DFT results

gas-phase dissociative ionization e⁻ + P(NH2)(OtBu)2 → P(OtBu)2⁺ + NH2 + 2 e⁻ / PBE0-D3(BJ)//ωB97X-D3(BJ) (remark: not checked against measurements) / thermochemical threshold at 0 K: 9.37 eV
gas-phase dissociative ionization e⁻ + Te(NEt2)(OH) → Te(NEt2)⁺ + OH + 2 e⁻ / B2GP-PLYP-D3(BJ)//ωB97X-D3(BJ) (remark: not checked against measurements; a ground state's spin is unsure) / thermochemical threshold at 0 K: 9.90 eV
fragmentation of gaseous BH₂(NiPr₂) into BH₂ and NiPr₂⁻ upon electron capture / ωB97M-V//ωB97X-D3(BJ) (remark: not checked against measurements) / thermochemical threshold at 0 K: 4.89 eV
gas-phase dissociative electron attachment e⁻ + SbCl2(OSiMe3) → SbCl(OSiMe3) + Cl⁻ / r²SCAN-D4//ωB97X-D3(BJ) (remark: not checked against measurements) / thermochemical threshold at 0 K: -0.02 eV